First-principles data

HSE12s gives ZrTiCSe (P$\bar{6}$m2) a D(E) averaged from about 0.4 eV below to about 0.4 eV above E$_F$ of 0.230 states/eV per atom.
DFT (PBEsol) gives a neutral Zr vacancy (13-fold site) in Zr6RuTe2 (P31m) (27-atom cell) a D(E) averaged from about 0.4 eV below to about 0.4 eV above E$_F$ of 0.848 states/eV per atom.
DFT (PBEsol) predicts that neutral interstitial N in Ti$_3$TaAl$_2$N$_2$ (P3m1) (32-atom cell) has a D(E) averaged from about 0.4 eV below to about 0.4 eV above E$_F$ of 0.415 states/eV per atom.
HSE06+D3(BJ) gives a neutral Sc interstitial in MgSc2Br6 (C2/m) (27-atom cell) a D(E) averaged from about 0.4 eV below to about 0.4 eV above E$_F$ of 0.216 states/eV per atom.
HSE06 hybrid DFT predicts that LaIrZn (Pnma) has a D(E) averaged from about 0.4 eV below to about 0.4 eV above E$_F$ of 0.410 states/eV per atom.
v2-sregTM predicts that a Pb-on-Mo substitution (next to 3 Mo, 1 Ti and 12 V) in TiV$_8$Mo$_3$ (P3m1) (1 in 9) has a D(E) averaged from about 0.4 eV below to about 0.4 eV above E$_F$ of 0.897 states/eV per atom.
HSE06 hybrid DFT predicts that ZrAu$_3$ (Pmmn) has a D(E) averaged from about 0.4 eV below to about 0.4 eV above E$_F$ of 0.383 states/eV per atom.
DFT (PBEsol) gives a neutral Cu monovacancy in CaCu$_2$Zn$_3$ (P6/mmm) (36-atom cell) a D(E) averaged from about 0.4 eV below to about 0.4 eV above E$_F$ of 0.448 states/eV per atom.